Calculated properties

MnP-type chromium phosphide (Pnma) was studied in WC, where its density of states N(E) averaged over approximately EF ± 0.2 eV equals 0.817 states/eV per atom.
Within DFT (PBE), δ′-dititanium nitride(001) (6.6 Å slab) is found to have a density of states N(E) averaged over approximately EF ± 0.2 eV of 0.734 states/eV per atom.
Within PBE+D3(BJ), a sheet of Ta2NiSe5 (Cmcm) (1 layer) is found to have a density of states N(E) averaged over approximately EF ± 0.2 eV of 0.211 states/eV per atom.
Within DFT (PBEsol), ruthenium(111) (Fm-3m) (10.9 Å slab) is found to have a density of states N(E) averaged over approximately EF ± 0.2 eV of 1.240 states/eV per atom.
The (110) surface of Heusler VMn2Al (Fm-3m) (6.2 Å film) was studied in DFT (LDA) (remark: doubtful), where its density of states N(E) averaged over approximately EF ± 0.2 eV equals 1.068 states/eV per atom, its spin polarisation near the Fermi level equals -24.00 % and its largest single-site spin moment (m_max) equals 2.496 μ_B.
Within DFT (PBEsol), NiFe(001) (Pmma) (12.9 Å slab) is found to have a density of states N(E) averaged over approximately EF ± 0.2 eV of 0.820 states/eV per atom, a spin polarisation near the Fermi level of -50.21 % and a largest single-site spin moment (m_max) of 2.791 μ_B.
Within DFT (PBE), CsZr2As2(100) (I4/mmm) (9.1 Å slab) is found to have a density of states N(E) averaged over approximately EF ± 0.2 eV of 0.638 states/eV per atom.
B1 zirconium nitride(001) (11.5 Å slab) was studied in DFT (PBEsol), where its density of states N(E) averaged over approximately EF ± 0.2 eV equals 0.333 states/eV per atom.
Within vdW-DF2, a (0001) thin film of niobium disilicide (roughly 13 Å in thickness, outermost Nb sites occupied by Ta) is found to have a density of states N(E) averaged over approximately EF ± 0.2 eV of 0.684 states/eV per atom.
ordered AlAs0.5Sb0.5(010) (Cm) (5.3 Å slab) was studied in DFT (PBEsol), where its density of states N(E) averaged over approximately EF ± 0.2 eV equals 0.259 states/eV per atom.
Within DFT (PBE), silver(II,III) oxide(010) (P2_1/c) (13.8 Å slab) is found to have a density of states N(E) averaged over approximately EF ± 0.2 eV of 0.575 states/eV per atom.
Within DFT (PBEsol), PtNiSi2(100) (Pmn2_1) (3.5 Å slab) is found to have a density of states N(E) averaged over approximately EF ± 0.2 eV of 0.680 states/eV per atom.
Cu2HfP2(0001) (P-3m1) (18.3 Å slab) was studied in DFT (PBEsol), where its density of states N(E) averaged over approximately EF ± 0.2 eV equals 0.150 states/eV per atom.
Within DFT (PBE), hafnium nitride(10-10) (P6_3/mmc) (10.9 Å slab) is found to have a density of states N(E) averaged over approximately EF ± 0.2 eV of 0.389 states/eV per atom.
Within DFT (LDA), B1 indium nitride (remark: doubtful) is found to have a density of states N(E) averaged over approximately EF ± 0.2 eV of 0.040 states/eV per atom.
SrZrTe6 (Amm2) was studied in DFT (LDA), where its density of states N(E) averaged over approximately EF ± 0.2 eV equals 0.392 states/eV per atom.
TiNbMo2 (Imm2) was studied in DFT (PBE), where its density of states N(E) averaged over approximately EF ± 0.2 eV equals 0.841 states/eV per atom and its ⟨vF⟩ equals 4.380 10⁵ m/s.
Hf3Sb(0001) (P6_3/mmc) (5.2 Å slab) was studied in DFT (PBE), where its density of states N(E) averaged over approximately EF ± 0.2 eV equals 1.121 states/eV per atom.
Within DFT (r2SCAN), the (0001) surface of Au3Mg2 (P-3m1) (5.6 Å film) (remark: doubtful) is found to have a density of states N(E) averaged over approximately EF ± 0.2 eV of 0.307 states/eV per atom.
The (001) surface of PdAu2 (I4/mmm) (17.8 Å film) was studied in DFT (PBE), where its density of states N(E) averaged over approximately EF ± 0.2 eV equals 0.437 states/eV per atom.
Within PBEsol+D3(BJ), a two-dimensional (2D) nanosheet of indium(III) telluride (R-3m) (1 layer thick) is found to have a density of states N(E) averaged over approximately EF ± 0.2 eV of 0.400 states/eV per atom.
Within DFT (LDA), PdZnAl4(100) (I422) (6.2 Å slab) (remark: doubtful) is found to have a density of states N(E) averaged over approximately EF ± 0.2 eV of 0.491 states/eV per atom.
PtTe(10-10) (P6_3/mmc) (11.0 Å slab) was studied in DFT (PBEsol) (remark: doubtful), where its density of states N(E) averaged over approximately EF ± 0.2 eV equals 0.500 states/eV per atom.
Within DFT (PBEsol), L12 MnPt3 (Pm-3m) is found to have a density of states N(E) averaged over approximately EF ± 0.2 eV of 0.816 states/eV per atom, a spin polarisation near the Fermi level of 29.80 % and a largest single-site spin moment (m_max) of 3.705 μ_B. As measured, it has an ordered moment of 3.64 μB (Cu3Au type, for Mn, ordered state).
Within r²SCAN+rVV10, PtNiGe2(100) (Pmn2_1) (3.6 Å slab) is found to have a density of states N(E) averaged over approximately EF ± 0.2 eV of 0.463 states/eV per atom.
The (010) surface of C54 TiSi2 (Fddd) (4.1 Å film) was studied in DFT (PBE), where its density of states N(E) averaged over approximately EF ± 0.2 eV equals 0.738 states/eV per atom.
SrPd2Ge2(100) (I4/mmm) (8.7 Å slab) was studied in DFT (PBEsol), where its density of states N(E) averaged over approximately EF ± 0.2 eV equals 0.568 states/eV per atom.
HfTiN(010) (Cmmm) (11.2 Å slab) was studied in RPBE, where its density of states N(E) averaged over approximately EF ± 0.2 eV equals 0.832 states/eV per atom.
Within DFT (PBEsol), the (111) surface of ThTl3 (Pm-3m) (11.0 Å film) (remark: doubtful) is found to have a density of states N(E) averaged over approximately EF ± 0.2 eV of 0.436 states/eV per atom.
Within DFT (r2SCAN), alpha-molybdenum digermanide(010) (5.2 Å slab) is found to have a density of states N(E) averaged over approximately EF ± 0.2 eV of 0.486 states/eV per atom.
Within PW91, a (110) thin film of calcium (roughly 10 Å in thickness, outermost Ca sites occupied by Ba) is found to have a density of states N(E) averaged over approximately EF ± 0.2 eV of 1.603 states/eV per atom.
Within DFT (LDA), a two-dimensional (2D) nanosheet of VSnS4 (P2/m) (2-layer-thick film) (remark: doubtful: the cells may differ in a second way, such as a distortion that only some of them made, so their differences needn't come from the stated change) is found to have a density of states N(E) averaged over approximately EF ± 0.2 eV of 0.444 states/eV per atom and a spin polarisation near the Fermi level of 40.57 %.